crystal; system; method; remark; result
amorphous HfO2 surface with 6.7 OH groups per nm² after bis(tert-butylimido)bis(dimethylamido)molybdenum reacts with O-H* to form O-Mo(NtBu)2(NMe2)* and release dimethylamine; reaction Mo(NtBu)2(NMe2)* + H2 → MoH(NtBu)2* + HNMe2, lateral cell area: 2.39 nm²; HSE06-D3(BJ)//r²SCAN+rVV10; "not checked against measurements; one patch of a glass that a learned potential made"; "ΔE_TS (vs. separated reactants) 1.37 eV; adsorbed-product state energy with respect to the isolated reactants -0.17 eV; net reaction energy with reactants and products at infinite separation 0.74 eV; desorption energy of the gaseous by-product 0.91 eV"
bare TiN(100); "dicarbonyl(cyclopentadienyl)(ethyl)ruthenium adsorbed on a full inhibitor layer of aniline (bound by aniline → C6H6N* + ½ H2; 4.5 per nm²), 1.78 nm² cell, gas at 10 Pa"; transition-state theory on rev-vdW-DF2//r²SCAN+rVV10; "not checked against measurements; with estimated vibrations"; base-10 logarithm of the equilibrium fractional coverage of the intact adsorbate at 250 °C, without reactions -10.9
amorphous SiO2 with 4.1 OH per nm², carrying the product of O-H* + Ru(cymene)(chd) → O-Ru(cymene)(chd·H)*; reaction Ru(cymene)(chd·H)* + H2 → RuH(cymene)(chd·H)* + H* (with that H on an atom that held the fragment), 1.45 nm² cell, gas at 10 Pa; transition-state theory on HSE06-D3(BJ)//r²SCAN+rVV10; "not checked against measurements; a by-product's leaving isn't counted; a lower path may exist; a product has no bond to the surface, and might desorb; one patch of a glass that a learned potential made; other bonds change too; the precursor's own reaction is doubtful; the product can fall back, so it assumes a further step that takes 1 s; the slab has a lower form"; "log10(net TOF / s⁻¹) at 150 °C, without competing reactions -8.5; log10(net TOF / s⁻¹) at 250 °C, without competing reactions -6.3; log10(net TOF / s⁻¹) at 350 °C, without competing reactions -5.2; log10(net TOF / s⁻¹) at 450 °C, without competing reactions -5.7"